First-principles data

| Crystal | Space group | experiment | Functional | Result |
|---|---|---|---|---|
| rhombohedral UN | R3̄m, no. 166 | UN (Fm-3m): density = 14.3 g/cm³ (theoretical density); UN (cubic, Fm-3m): cohesive energy = 6.68 eV per atom (atomization enthalpy at 298 K, thermochemical cycle) | r²SCAN | density 14.14 g/cm³; energy above competing phases -113 meV/atom; cohesive energy 6.64 eV/atom; states at Fermi level 0.60 per eV per atom |
| rhombohedral Ge₂₃N₃₂Te | R3̄m, no. 166 | - | r2SCANh | density 6.65 g/cm³ |
| rhombohedral Y₂S₃ | R3̄c, no. 167 | Y2S3 (P21/m): cohesive energy = 5.91 eV per atom (heats of formation); Y2S3 (δ, P21/m): density = 3.87 g/cm³ | r²SCAN | density 3.58 g/cm³; energy above competing phases 20 meV/atom; cohesive energy 5.81 eV/atom |
| tetragonal AuZr | P4mm, no. 99 | - | r²SCAN | density 11.96 g/cm³; energy above competing phases 57 meV/atom; cohesive energy 5.10 eV/atom; states at Fermi level 0.62 per eV per atom |
| tetragonal GdBa₂O₃F | P4/nmm, no. 129 | - | r²SCAN | density 6.19 g/cm³; energy above competing phases 29 meV/atom; cohesive energy 5.89 eV/atom |
| cubic NiTb₄Li | F4̄3m, no. 216 | - | r²SCAN | density 7.50 g/cm³; states at Fermi level 0.91 per eV per atom |
| monoclinic Cu₂₄As₇S₃₂I | Cm, no. 8 | - | r2SCANh | density 4.53 g/cm³; energy above competing phases 49 meV/atom |
| monoclinic UCa₃O₆ | P2₁/c, no. 14 | - | r²SCAN | density 5.34 g/cm³; energy above competing phases 25 meV/atom; cohesive energy 6.27 eV/atom |